When a neutral Si vacancy (next to 2 C) in orthorhombic Si2C (disilicon carbide) (Imm2, orthorhombic) (30-atom cell, Si-rich) is calculated with DFT-PBE, the formation energy is 0.31 eV. We ran r²SCAN+D3(BJ) on a neutral O vacancy (site 2 of 3) in rhombohedral Al2O3 (aluminum(III) oxide) (R3m, rhombohedral) (35-atom cell, O-rich) (remark: doubtful: it includes the strain energy of another functional's geometry) and found that its formation energy is 7.38 eV. When a neutral Fe antisite on the Ge site in tetragonal Cu2FeGeS4 (I-42m, tetragonal) (32-atom cell, from the pure elements) is calculated with PET-OMat-S (machine-learned potential) (remark: not the ground state), the formation energy is 0.40 eV. When the neutral H interstitial in hcp copper (36-atom cell, from the pure elements) is calculated with MACE-MPA-0 (machine-learned potential), the formation energy is 0.23 eV. We ran rev-vdW-DF2 on a neutral P vacancy in trigonal PtPBr (P3m1, trigonal) (27-atom cell, from the pure elements) and found that its formation energy is 2.24 eV. We ran DFT-PBEsol on the neutral N interstitial in orthorhombic CoNi3Si8 (Cmmm, orthorhombic) (24-atom cell, from the pure elements) and found that its formation energy is 1.83 eV. When a neutral N vacancy (next to 3 Ga and 1 In) in InGa2Al2N5 (Cm) (30-atom cell, from the pure elements) is calculated with PET-OMat-S (machine-learned potential), the formation energy is 2.36 eV. We ran SevenNet-0 (machine-learned potential) on a neutral Cd vacancy in rhombohedral Mg2CdZnO4 (R-3m, rhombohedral) (32-atom cell, from the pure elements) and found that its formation energy is 2.83 eV. We ran MACE-MPA-0 (machine-learned potential) on a neutral Ge vacancy (site 2 of 4) in rhombohedral SnSi3Ge4 (R3m, rhombohedral) (32-atom cell, from the pure elements) and found that its formation energy is 2.58 eV. When a neutral Se vacancy in tetragonal Zn2SeS (P-4m2, tetragonal) (under +2% of biaxial strain in the (001) plane, 32-atom cell, from the pure elements) is calculated with PBE+D3(BJ) (remark: doubtful: it includes the strain energy of another functional's geometry), the formation energy is 3.55 eV. We ran DFT (LDA) on the neutral O interstitial in AlN (aluminium nitride) (48-atom cell, from the pure elements) (remark: doubtful: it includes the strain energy of another functional's geometry) and found that its formation energy is 0.61 eV. We ran SevenNet-0 (machine-learned potential) on a neutral Al antisite on the Ru site in rhombohedral RuCuAl4 (R-3m, rhombohedral) (24-atom cell, from the pure elements) and found that its formation energy is 1.03 eV. We ran SevenNet-0 (machine-learned potential) on a neutral Hf vacancy in HfTiO4 (P21) (24-atom cell, from the pure elements) and found that its formation energy is 15.58 eV. When the neutral N interstitial in hexagonal Cu3Sn (P63/mmc, hexagonal) (24-atom cell, Cu-rich) is calculated with DFT-r2SCAN (remark: doubtful: it includes the strain energy of another functional's geometry), the formation energy is 2.51 eV. We ran DFT-r2SCAN on a neutral Mo antisite on the Al site (next to 8 Al, 1 Mo and 3 Ti) in monoclinic TiMoAl6 (C2/m, monoclinic) (24-atom cell, from the pure elements) and found that its formation energy is 1.39 eV. When a neutral O vacancy in PbSb2O6-type SrSb2O6 (P-31m) (27-atom cell, from the pure elements) is calculated with DFT-r2SCAN, the formation energy is 4.03 eV.